| crystal | space group | functional | average frequency weighted by the Rb partial VDOS [cm-1] | average frequency weighted by the Ni partial VDOS [cm-1] | average frequency weighted by the Cl partial VDOS [cm-1] |
|---|---|---|---|---|---|
| Rb2NiCl6 | Fm-3m | r2SCAN+U+rVV10 | 76 | 270 | 176 |